Computed values

HfSnS3Te (space group P3m1), constrained to the TiSnS3Te lattice by r2SCAN+rVV10 => average DOS within approximately ±0.2 eV of the Fermi level 0.290 states/eV per atom
K2HgSe (space group Fm-3m) by DFT-HSE06 => heat of formation -0.83 eV/atom